Crystal & Space group & Case & Method & Remark & Result \\
\hline
calcium silver zirconium fluoride CaAg$_{2}$ZrF$_{8}$ & I$\bar{4}$, tetragonal & (100) surface, F termination above F and 2 F & r2SCAN & - & surface formation energy 0.42 J m-2 \\
CdZnS2 & P-4m2 & (112) surface, ending in S over CdZn, from the bulk band edges & r2SCAN & - & ionisation energy 6.24 eV \\
SrRh2(P2O7)2 & P-1 & (010) surface, ending in half a plane of SrRh over O & r2SCAN & - & surface formation energy 1.25 J m-2 \\
barium tin oxide Ba$_{4}$Sn$_{3}$O$_{10}$ & I4/mmm, tetragonal & native O interstitial & r²SCAN with HSE06 band edges & further charges may be stable & ZPL position for electron capture by a center of charge +1 2.15 eV; E$_{rel}$ (e⁻ capture at q = +1) 0.84 eV; mean energy of the phonons coupled to electron capture by a center of charge +1 90 meV; lower-bound estimate of the Huang–Rhys parameter S for electron trapping in charge state +1 9.3; classical nonradiative multiphonon (NMP) barrier for electron capture in charge state +1 0.51 eV; vertical emission energy for radiative electron capture by the +1 state 1.31 eV \\
strontium tungsten oxide SrW$_{2}$O$_{6}$ & C2/m, monoclinic & (111) surface, 2 O termination above W, from the bulk band edges & HSE06 & - & CBM depth below vacuum 3.08 eV \\
B$_{3}$C$_{4}$Gd$_{4}$ & P2/m, monoclinic & - & r2SCAN & - & ΔH$_{f}$ -0.53 eV atom⁻¹ \\
Ba2MnS3 & Pnma & (101) surface, ending in Mn over 2 S, from the bulk band edges & r²SCAN+rVV10 & - & ionisation energy 4.88 eV \\
calcium copper silicide Ca$_{3}$Cu$_{4}$Si$_{4}$ & Immm, orthorhombic & (114) surface, Si termination above Si and CaCu & r2SCAN & - & mean in-plane tensile surface stress 0.0 N/m \\
CaAl4O7 & C2/c & (001) surface, ending in 2 O over O & r2SCAN & - & offset of occupied surface levels above the VB edge 0.65 eV; mean in-plane tensile surface stress 0.0 N/m \\
barium platinum sulfide BaPt$_{2}$S$_{3}$ & P4$_{1}$2$_{1}$2, tetragonal & native S interstitial & DD-RSH-CAM & - & (+/0) thermodynamic transition level above the valence band edge 0.23 eV; (+/0) thermodynamic transition level below the conduction band edge 2.26 eV \\
barium magnesium antimonide BaMg$_{2}$Sb$_{2}$ & I4/mmm, tetragonal & (001) surface, a half layer of Ba termination above Sb & r²SCAN+rVV10 & - & Δz of surface Ba (positive away from the slab center) -0.75 angstrom \\
CuAu-ordered AsGa$_{2}$P & - & Si substitutional on Ga & HSE06 & - & (+/0) thermodynamic transition level above the valence band edge 1.86 eV; (+/0) thermodynamic transition level below the conduction band edge 0.03 eV \\
niobium chromium germanide NbCrGe & P$\bar{6}$2m, hexagonal & gallium dissolved at low concentration & r2SCAN & it replaces Ge; with a chemical potential of -0.04 eV for the replaced atom & dissolution energy from the elemental solute 0.34 eV \\
lanthanum yttrium oxide LaY$_{7}$O$_{12}$ & C2/c, monoclinic & native Y interstitial & r²SCAN with HSE06 band edges & further charges may be stable & (3+/2+) thermodynamic transition level above the valence band edge 3.89 eV; (3+/2+) thermodynamic transition level below the conduction band edge 1.68 eV; (2+/+) thermodynamic transition level above the valence band edge 4.40 eV; (2+/+) thermodynamic transition level below the conduction band edge 1.17 eV; (+/−) thermodynamic transition level above the valence band edge 4.79 eV; (+/−) thermodynamic transition level below the conduction band edge 0.78 eV \\
potassium gallium hydride KGaH$_{4}$ & Pnma, orthorhombic & interstitial Li atom, in equilibrium with the host's decomposition products & r²SCAN with HSE06 band edges & further charges may be stable & energy of formation for net charge +1 with the electron chemical potential at the VBM -2.92 eV \\
sodium scandium fluoride Na$_{3}$ScF$_{6}$ & P2$_{1}$/c, monoclinic & S substitutional on F, 4e site at (0.25, 0.71, 0.42), most favorable growth conditions for the defect & r²SCAN with HSE06 band edges & further charges may be stable & energy of formation for net charge +3 with the electron chemical potential at the VBM -7.51 eV; energy of formation for net charge +2 with the electron chemical potential at the VBM -4.52 eV; energy of formation for net charge +1 with the electron chemical potential at the VBM -1.68 eV; energy of formation for net charge 0 with the electron chemical potential at the VBM 2.17 eV; energy of formation for net charge -1 with the electron chemical potential at the VBM 7.14 eV \\